Simulation summary

formula & symmetry & system & method & remark & result \\
\hline
cubic magnesium scandium sulfide & Fd$\bar{3}$m, No. 227 & - & DFT (r2SCAN) & - & heat of formation -2.1 eV/atom \\
cubic Lu$_3$O$_{12}$Sb$_5$ & I$\bar{4}$3m, No. 217 & - & DFT (r2SCAN) & - & V/N 15 A^3/atom \\
LaNi5In & P63/mmc & (10-10) surface & DFT (r2SCAN) & - & electron work function 4.2 eV \\
orthorhombic F$_4$Li$_2$V & Imma, No. 74 & - & r2SCAN+U & - & V/N 11 A^3/atom \\
rhombohedral Pt$_6$Sr$_2$Zn$_3$ & R$\bar{3}$c, No. 167 & - & DFT (r2SCAN) & - & total magnetic moment per atom 0.0 μB/atom \\
half-Heusler RhScTe & - & - & r2SCAN+rVV10 & - & heat of formation -1.2 eV/atom \\
HgCd3 & P63/mmc & - & DFT (r2SCAN) & - & second-largest principal plasma energy ħω_p as a fraction of the largest 1; flat-surface absorptance averaged over the solar spectrum 16 %; T$_{vis}$ (daylight, 200 nm thick film) 0.00 %; LSPR quality factor −ε′/ε″ (λ = 555 nm) 1.00; reflectivity R(λ = 555 nm) 76 %; polarised reflectance contrast ΔR at 555 nm 35 points \\
trigonal CaGaGeH & P3m1, No. 156 & - & a fit to the RPA's screening (on r2SCAN's bands) & - & screening parameter μ 1.23 Å⁻¹ \\
tetragonal CaGaN & P4/nmm, No. 129 & gap: HSE06, wavelength: 193, period: 100, width: 30, height: 150 & an index that was given by hand & with an index that was given by hand & wire grid polarizer contrast ratio at 193 nm 15.7 dB; wire-grid transmission for the passed polarisation at 193 nm 27 %; index of refraction of the film at 193 nm 1.35; k$_{film}$(193 nm) 1.82 \\
HfTi2Sb & Cmcm & - & DFT (r2SCAN) & - & total magnetic moment per atom 0.0 μB/atom \\
Ti4BN2 & Cmcm & - & DFT (r2SCAN) & - & heat of formation -1.4 eV/atom \\
spinel MgTe$_4$Y$_2$ & - & - & r2SCAN+rVV10 & - & bulk modulus B 45 GPa \\
orthorhombic Hg$_5$Pb(012) surface & Pmmn, No. 59 & - & r2SCAN+rVV10 & - & E$_{surf}$ 0.5 J/m^2 \\
Li8In3 & R-3m & - & r2SCAN+rVV10 & - & V/N 18 A^3/atom \\
monoclinic N$_6$Zr$_5$ & C2/m, No. 12 & - & anisotropic Eliashberg theory in r2SCAN & - & anisotropic Eliashberg T$_c$ (r2SCAN) 12.5 K \\
Dy2O2IBr & P4mm & - & the Bethe-Salpeter equation for an X-ray absorption spectrum (on r2SCAN's bands) & - & X-ray absorption cross section at the first maximum of the oxygen K edge from the Bethe–Salpeter equation 1.40 Mb \\
tetragonal CdPd$_3$Zr$_2$ & P4mm, No. 99 & - & DFT (r2SCAN) & - & mass density 9.42 g cm⁻³; decomposition energy ΔE$_d$ (compound minus competing phases) 4 meV/atom; cohesive energy (E$_{coh}$) 4.79 eV/atom; DOS at the Fermi level 0.48 per eV per atom \\
tetragonal AsIn$_2$Pd$_8$ & P4/mmm, No. 123 & - & DFT (PBEsol) & - & electrical resistivity at 300 K 12 μΩ cm \\
monoclinic B$_2$O$_5$Pb$_2$ & P2$_1$/c, No. 14 & - & DD-RSH-CAM with spin-orbit coupling & - & theoretical energy by which the lowest direct gap exceeds the band gap with the DD-RSH-CAM functional 0.05 eV \\
tetragonal CoPPd & P4/nmm, No. 129 & - & DFT (r2SCAN) & - & total magnetic moment per atom 0.0 μB/atom \\
Mn2Co3Al & Cmmm & - & DFT (r2SCAN) & - & total magnetic moment per atom 1.3 μB/atom \\
monoclinic Ge$_2$KO$_6$Sc & C2/c, No. 15 & - & hybrid DFT (HSE06) & - & heat of formation -2.3 eV/atom \\
tetragonal PdSb$_2$Tb & P4/nmm, No. 129 & - & r2SCAN, with independent particles & - & k$_{film}$(193 nm) 1.99; index of refraction of the film at 193 nm 1.57; layer thickness d (OD = 3, λ = 193 nm) 54 nm \\
rhombohedral Dy$_6$IrO$_{12}$ & R$\bar{3}$, No. 148 & - & DFT (r2SCAN) & 4f levels left out & theoretical minimum direct band gap 1.27 eV \\